Calculated properties

Sn4ZrHf2Au4 (Fmm2); HSE06 hybrid DFT; computed widest gap near the Fermi level 0.626 eV; computed gap between filled and empty levels 0.626 eV
GaB2P3 (Cm), neutral O at an interstitial site (O(i)), 24-site supercell; SOGGA; computed widest gap near the Fermi level 0.240 eV; computed gap between filled and empty levels 0.240 eV
ScTeI, P substituting for Te in a sheet, 1 in 12; HSE06 hybrid DFT; computed widest gap near the Fermi level 1.470 eV; computed gap between filled and empty levels 0.000 eV
hexagonal moly disilicide; HSE06 hybrid DFT; computed widest gap near the Fermi level 0.554 eV; computed gap between filled and empty levels 0.554 eV
CdAg2GeS4 (I-42m), neutral missing Cd atom (v(Cd)), 32-site supercell; DFT-LDA; computed widest gap near the Fermi level 0.393 eV; computed gap between filled and empty levels 0.000 eV; vs experiment: undoped CdAg2GeS4 (orthorhombic): band gap = 2.32 eV
M'-type gadolinium orthotantalate, Bi-for-Ta substitution (Bi(Ta)), 1 in every 4 substituted; HSE06 hybrid DFT; computed widest gap near the Fermi level 3.984 eV; computed gap between filled and empty levels 3.984 eV; net spin moment of the cell 28 μB; largest spin moment on one atom 6.941 μB
HSbS2 (P-1), neutral missing S atom (v(S)) (next to 1 H), 32-site supercell; HSE06+D3(BJ); computed widest gap near the Fermi level 2.073 eV; computed gap between filled and empty levels 2.073 eV
Zn2HgS2Se (P3m1), neutral missing Zn atom (v(Zn)) (site 1 of 4), 36-site supercell; DFT (PBEsol); computed widest gap near the Fermi level 0.303 eV; computed gap between filled and empty levels 0.000 eV
kesterite ZnCu2GeTe4; HSE06 hybrid DFT (remark: doubtful); computed widest gap near the Fermi level 0.597 eV
Al2O3 (Pbcn), Br substituting for O (site 1 of 2), 1 in 24; mBEEF; computed widest gap near the Fermi level 3.582 eV; computed gap between filled and empty levels 0.619 eV; vs experiment: undoped Al2O3 (sapphire, R-3c): band gap = 9.0 eV
CaSrSb (I4/mmm), Sn-for-Sb substitution (Sn(Sb)), 1 in every 10 substituted; HSE06 hybrid DFT; computed widest gap near the Fermi level 0.472 eV; computed gap between filled and empty levels 0.000 eV; net spin moment of the cell 1 μB; largest spin moment on one atom 0.030 μB
InCuSrS3 (Cmcm); HSE06 hybrid DFT; computed widest gap near the Fermi level 1.602 eV; computed gap between filled and empty levels 1.602 eV